Simulation summary

The (100) surface of Ag7Cu [Cmmm] (7.8 Å film) was studied in PBEsol, where its surface energy σ equals 1.21 J/m².